DFT results

Cr3FeAl4 (P4/mmm)
functional: mBEEF
remark: not the ground state
average volume per atom: 13.4 Å3/atom

CaPb2S3 (I4/mmm)
functional: PET-OMAD-S (machine-learned potential)
bulk modulus: 54 GPa

Zn2SO4 (P2/c)
functional: DFT-LDA
remark: doubtful: it includes the strain energy of another functional's geometry
formation enthalpy: -1.43 eV/atom

Pb4HgSe5 (R-3m)
functional: GFN1-xTB (tight binding)
average volume per atom: 25.4 Å3/atom